DFT results

| crystal | space group | case | method | remark | result |
|---|---|---|---|---|---|
| trigonal Be₂CaSb₂ | P3̄m1, #164 | - | r²SCAN+rVV10 | - | volume 21.9 Å³ per atom |
| monoclinic CrMgO₄ | C2/m, #12 | - | r²SCAN+rVV10 | - | calculated least direct gap 2.63 eV |
| orthorhombic TiGd₂O₅ | Pnma, #62 | - | r²SCAN | the magnetic order is undecided | largest atomic moment 6.87 μB; magnetisation 0.00 T; lead of parallel spins over the best other order -3 meV per magnetic atom |
| monoclinic WSn₃S₅ | Pc, #7 | - | HSE06+D3 | - | calculated least direct gap 1.21 eV; calculated band gap with spin-orbit coupling 0.80 eV; density 6.06 g/cm³; energy above competing phases 40 meV/atom |
| rhombohedral Fe₂Mn₈V₉ | R3̄m, #166 | (101̄1) surface plane | r²SCAN | - | surface energy 2.43 J/m² |
| rhombohedral AgAsS₂ | R3̄, #148 | point defect P_S | the study of a defect (r²SCAN, against HSE06's band edges) | - | defect's formation energy in mid-gap, under the growth that favours it 1.58 eV |
| rhombohedral Hf₈TaTlGa₂C₆Bi₂ | R3̄m, #166 | - | r²SCAN+rVV10 | - | volume 16.7 Å³ per atom |
| Cs2LaSb4O12F | R-3 | - | r²SCAN+rVV10 | - | bulk modulus 46 GPa |
| orthorhombic Ir₂Ni | Immm, #71 | (110) surface plane | RPBE | - | adsorption energy of H by RPBE -0.37 eV; adsorption energy of OOH by RPBE 3.83 eV; adsorption energy of H less that of OOH by RPBE -4.20 eV |
| orthorhombic Pa₃SmNd₂O₁₂ | Fddd, #70 | - | r²SCAN | 4f moments left out | magnetic moment 0.00 μB per atom |
| hexagonal Co₃Sc₂Ge | P6₃/mmc, #194 | - | r²SCAN | - | formation energy -0.47 eV per atom |
| monoclinic PdSb₁₈Te₉ | P2/m, #10 | - | r²SCAN+rVV10 | - | density 6.54 g/cm³; energy above competing phases 51 meV/atom; cohesive energy 2.82 eV/atom; states at Fermi level 0.06 per eV per atom |